Calculated properties

When rhombohedral In1 O2 Sn1 (R-3m, No. 166) is calculated with rSCAN, the density of states within about 0.2 eV of the Fermi level is 0.113 states/eV per atom.